First-principles data

crystal  symmetry  functional  result
SrCeAg2Br8  P-1  r2SCAN+rVV10  average Bader volume per Ag atom 22.9 Å3; average Bader volume per Sr atom 19.9 Å3; average Bader volume per Ce atom 18.8 Å3; average Bader volume per Br atom 37.1 Å3
potassium-intercalated graphite (KC8)  -  DFT (r2SCAN)  average Bader volume per K atom 23.7 Å3; average Bader volume per C atom 10.4 Å3
La2ScCu3Ge4  P-4m2  DFT (r2SCAN)  average Bader volume per La atom 22.2 Å3; average Bader volume per Sc atom 11.8 Å3; average Bader volume per Cu atom 16.0 Å3; average Bader volume per Ge atom 22.7 Å3
C6H8KN5O2  C2/c  r2SCAN+rVV10  average Bader volume per K atom 20.0 Å3; average Bader volume per C atom 9.9 Å3; average Bader volume per O atom 20.8 Å3; average Bader volume per N atom 14.5 Å3; average Bader volume per H atom 4.5 Å3
Y3NbFe8  R3m  DFT (r2SCAN)  average Bader volume per Y atom 14.6 Å3; average Bader volume per Nb atom 18.0 Å3; average Bader volume per Fe atom 16.1 Å3
Ni6Cu5As  Immm  DFT (r2SCAN)  average Bader volume per Ni atom 10.9 Å3; average Bader volume per Cu atom 10.9 Å3; average Bader volume per As atom 13.5 Å3
NaLiPaBr6  P-31c  r2SCAN+rVV10  average Bader volume per Na atom 9.8 Å3; average Bader volume per Li atom 3.9 Å3; average Bader volume per Pa atom 20.7 Å3; average Bader volume per Br atom 39.7 Å3
MgZn5Ga6  P2/m  DFT (r2SCAN)  average Bader volume per Mg atom 6.0 Å3; average Bader volume per Zn atom 15.6 Å3; average Bader volume per Ga atom 18.5 Å3
YMg2CuAu4  R-3m  DFT (r2SCAN)  average Bader volume per Y atom 15.5 Å3; average Bader volume per Mg atom 5.8 Å3; average Bader volume per Cu atom 12.4 Å3; average Bader volume per Au atom 27.3 Å3
Sr2In3Sn3  Pmmm  DFT (r2SCAN)  average Bader volume per Sr atom 19.1 Å3; average Bader volume per In atom 29.4 Å3; average Bader volume per Sn atom 33.3 Å3
Zr2PtBe2  P4/mbm  DFT (r2SCAN)  average Bader volume per Zr atom 14.4 Å3; average Bader volume per Pt atom 29.5 Å3; average Bader volume per Be atom 7.4 Å3
HfTiCo2Ir2Ga2  P-4m2  DFT (r2SCAN)  average Bader volume per Hf atom 11.9 Å3; average Bader volume per Ti atom 9.0 Å3; average Bader volume per Co atom 12.8 Å3; average Bader volume per Ir atom 21.3 Å3; average Bader volume per Ga atom 12.2 Å3
LaZnAlGe2  P3m1  DFT (r2SCAN)  average Bader volume per La atom 22.9 Å3; average Bader volume per Zn atom 17.0 Å3; average Bader volume per Al atom 10.0 Å3; average Bader volume per Ge atom 30.8 Å3
K3InNp2O9  P-3m1  r2SCAN+U  average Bader volume per K atom 17.6 Å3; average Bader volume per In atom 11.7 Å3; average Bader volume per Np atom 13.8 Å3; average Bader volume per O atom 14.5 Å3
CoP3O9  P212121  r2SCAN+U  average Bader volume per Co atom 7.5 Å3; average Bader volume per P atom 2.8 Å3; average Bader volume per O atom 14.9 Å3
CsK3U2Te6  C2/m  r2SCAN+rVV10  average Bader volume per Cs atom 39.1 Å3; average Bader volume per K atom 23.3 Å3; average Bader volume per U atom 23.5 Å3; average Bader volume per Te atom 52.2 Å3
RuIrZnSn  F-43m  DFT (r2SCAN)  average Bader volume per Ru atom 16.5 Å3; average Bader volume per Ir atom 19.3 Å3; average Bader volume per Zn atom 10.4 Å3; average Bader volume per Sn atom 13.9 Å3
Cs2AcScTe4  P2/m  r2SCAN+rVV10  average Bader volume per Cs atom 41.0 Å3; average Bader volume per Sc atom 12.8 Å3; average Bader volume per Ac atom 27.2 Å3; average Bader volume per Te atom 50.8 Å3
La8Ge3PTe4  R-3m  r2SCAN+rVV10  average Bader volume per La atom 24.1 Å3; average Bader volume per Ge atom 37.4 Å3; average Bader volume per P atom 34.9 Å3; average Bader volume per Te atom 43.1 Å3
Ni7Zn3  C2/m  DFT (r2SCAN)  average Bader volume per Ni atom 11.3 Å3; average Bader volume per Zn atom 10.7 Å3
V4CrNi  P4/mmm  DFT (r2SCAN)  average Bader volume per V atom 11.8 Å3; average Bader volume per Cr atom 13.5 Å3; average Bader volume per Ni atom 14.8 Å3
La4AsSe3  I4/mmm  r2SCAN+rVV10  average Bader volume per La atom 23.3 Å3; average Bader volume per As atom 35.1 Å3; average Bader volume per Se atom 32.9 Å3
C2O2N2Br2  P212121  r2SCAN+rVV10  average Bader volume per C atom 7.9 Å3; average Bader volume per O atom 14.9 Å3; average Bader volume per N atom 11.3 Å3; average Bader volume per Br atom 35.9 Å3
La3Pt7Ag2  R-3m  DFT (r2SCAN)  average Bader volume per La atom 20.3 Å3; average Bader volume per Pt atom 20.3 Å3; average Bader volume per Ag atom 17.1 Å3
Ti8CrGe2  Immm  DFT (r2SCAN)  average Bader volume per Ti atom 13.2 Å3; average Bader volume per Cr atom 21.0 Å3; average Bader volume per Ge atom 25.0 Å3
Y4NiPd  C2/c  DFT (r2SCAN)  average Bader volume per Y atom 21.5 Å3; average Bader volume per Ni atom 28.6 Å3; average Bader volume per Pd atom 38.7 Å3
Rb2Sc2PaTe6  C2/m  r2SCAN+rVV10  average Bader volume per Rb atom 30.4 Å3; average Bader volume per Sc atom 12.0 Å3; average Bader volume per Pa atom 23.1 Å3; average Bader volume per Te atom 48.1 Å3
Lu3Be2Si4  C2/m  DFT (r2SCAN)  average Bader volume per Lu atom 14.7 Å3; average Bader volume per Be atom 4.1 Å3; average Bader volume per Si atom 24.1 Å3
Rb2PbSbH  P21/m  r2SCAN+rVV10  average Bader volume per Rb atom 31.9 Å3; average Bader volume per Pb atom 40.2 Å3; average Bader volume per Sb atom 50.8 Å3; average Bader volume per H atom 22.7 Å3
Mg14AlCrO16  Pmmm  r2SCAN+U  average Bader volume per Mg atom 4.5 Å3; average Bader volume per Al atom 3.4 Å3; average Bader volume per Cr atom 11.5 Å3; average Bader volume per O atom 14.0 Å3
Nb14MoPt  P4/mmm  DFT (r2SCAN)  average Bader volume per Nb atom 17.0 Å3; average Bader volume per Mo atom 19.2 Å3; average Bader volume per Pt atom 23.4 Å3
CsRbAuBr  R3m  r2SCAN+rVV10  average Bader volume per Cs atom 40.1 Å3; average Bader volume per Rb atom 29.8 Å3; average Bader volume per Au atom 51.9 Å3; average Bader volume per Br atom 48.4 Å3